Simulation summary

crystal, space group, system, method, remark, result
A-type Y2O3, P-3m1, "C on O's site, site 1a at 0 0 0", r²SCAN with HSE06 band edges, further charges may be stable, (-/0) thermodynamic transition level above the valence band edge 2.73 eV; (-/0) thermodynamic transition level below the conduction band edge 3.01 eV; (2-/-) thermodynamic transition level above the valence band edge 3.55 eV; (2-/-) thermodynamic transition level below the conduction band edge 2.19 eV
CoTi2O2(PO4)2, P21/c, "(10-1) surface, ending in O over O, O, half a plane of P, O, O and Ti", r²SCAN+U, -, E_surf 1.2 J m-2
rhombohedral Sn₃IrS₈(101̄7), No. 166, "terminated by S (out of 3 S), with S, 2 S (out of 3 S), 2 Sn, S (out of 3 S) and S beneath", r²SCAN+rVV10, -, vacuum work function 5.9 eV
monoclinic Bi₂Te₂O₅(TeO₃)₂(011), No. 14, "O-terminated, with BiTeO, O and TeO beneath", r²SCAN, -, "surface relaxation Δz of the outer O atoms (relative to the slab center, outward positive) -0.42 Å"
monoclinic ZrO₂, No. 14, pair made of a calcium-for-zirconium substitution and an aluminum-for-zirconium substitution, r²SCAN, the host may rearrange around Al_Zr–Ca_Zr(-1), metastable (2-/-) thermodynamic transition level above the valence band edge 1.15 eV
monoclinic CaAlSiO₄F, No. 15, "missing calcium atom, Δμ at the growth limit of lowest defect ΔHf", r²SCAN with HSE06 band edges, -, "formation energy (charge -1, Fermi level at VBM) 4.93 eV; formation energy (charge -2, Fermi level at VBM) 7.57 eV"
4H-SiC, -, pair made of a missing carbon atom and a germanium-for-silicon substitution, HSE06, -, total magnetization for charge state q = +2 0 Bohr magnetons; total magnetization for charge state q = +1 1 Bohr magnetons; total magnetization for charge state q = 0 0 Bohr magnetons; total magnetization for charge state q = -1 1 Bohr magnetons; total magnetization for charge state q = -2 0 Bohr magnetons
alpha-BaZn2As2, Pnma, "Zn on Ba's site, in the growth that favours it most", r²SCAN with HSE06 band edges, -, formation energy with the Fermi level at midgap 0.98 eV
monoclinic Sr₄AlNbO₈(102), No. 14, "O-terminated, with Nb beneath, from the bulk band edges", HSE06, -, VBM depth below vacuum 6.2 eV
trigonal Na₁₄Mg₂Te₉, No. 147, "sodium self-interstitial, Δμ at the growth limit of lowest defect ΔHf", r²SCAN+rVV10 with HSE06 band edges, -, formation energy with the Fermi level at midgap -0.37 eV
scheelite-type YVO4, I41/a, N on O's site, r²SCAN with HSE06 band edges, further charges may be stable, number of unpaired electrons in the +3 charge state 0.00; number of unpaired electrons in the +2 charge state 1; number of unpaired electrons in the +1 charge state 0.00; number of unpaired electrons in the 0 charge state 1; number of unpaired electrons in the -1 charge state 0.00
β-Ga2O3, C2/m, Al on Ga's site next to N on O's site, r²SCAN, -, metastable (+/2+) thermodynamic transition level above the valence band edge -0.49 eV
tetragonal AlTaO₄, No. 109, titanium-for-tantalum substitution, r²SCAN with HSE06 band edges, further charges may be stable, (-/0) thermodynamic transition level above the valence band edge 0.90 eV; (-/0) thermodynamic transition level below the conduction band edge 3.38 eV; (2-/-) thermodynamic transition level above the valence band edge 4.25 eV; (2-/-) thermodynamic transition level below the conduction band edge 0.02 eV
Bi₂Te₂Se₀.₂₆₇S₀.₇₃₃, No. 166, random mixed crystal, r²SCAN+rVV10, -, V/N 32 Å³/atom
trigonal InSiO₃(101̄1), No. 162, "O-terminated, with O and In beneath, from the bulk band edges", HSE06, -, VBM depth below vacuum 7.5 eV
monoclinic CuNbO₃, No. 14, "carbon-for-oxygen substitution, atomic position 4e: 0.05, 0.06, 0.81", HSE06, further charges may be stable, (0/2+) thermodynamic transition level above the valence band edge 0.52 eV; (0/2+) thermodynamic transition level below the conduction band edge 1.30 eV; (-/0) thermodynamic transition level above the valence band edge 0.81 eV; (-/0) thermodynamic transition level below the conduction band edge 1.00 eV; (2-/-) thermodynamic transition level above the valence band edge 1.17 eV; (2-/-) thermodynamic transition level below the conduction band edge 0.64 eV
monoclinic CaMn₂Bi₂(001), No. 11, "Bi-terminated, with Mn beneath, from the bulk band edges", HSE06, -, CBM depth below vacuum 4.2 eV
orthorhombic NaAuO₂(100), No. 63, "NaAuO₂-terminated, with NaAuO₂ beneath, from the bulk band edges", r²SCAN, -, CBM depth below vacuum 3.9 eV
cubic C, No. 227, pair made of a substitutional tin impurity and a substitutional silicon impurity, r²SCAN, Si_C–Sn_C(-2) may not be converged, metastable (2-/-) thermodynamic transition level above the valence band edge 3.80 eV
6H-BaFeO3, P63/mmc, "(0001) surface, ending in half a plane of Fe over 3 O", r²SCAN, -, average surface stress (fxx + fyy)/2 (positive in tension) -1.1 N/m
zinc-blende InP, -, "interstitial carbon diffusion, neutral, unpaired electrons: 2", r²SCAN, "If the spin changes on the way, to 0 unpaired electrons, the barrier in r2SCAN could be as low as 1.05 eV; If the spin changes on the way, to 0 unpaired electrons, the barrier in HSE06 could be as low as 1.12 eV", Em (3D) 1.26 eV
orthorhombic NaGaBr₄(011), No. 62, "Br-terminated, with Br and Br beneath", r²SCAN+rVV10, -, E_surf 0.1 J m-2
orthorhombic HfFeSi₂(001), No. 71, "terminated by 2 Hf, with 2 Si beneath", r²SCAN, -, vacuum work function 3.5 eV
trigonal RbK₂TbV₂O₈(0001), No. 164, "terminated by half a plane of Rb, with O beneath", r²SCAN, 4f levels left out, average surface stress (fxx + fyy)/2 (positive in tension) 0.1 N/m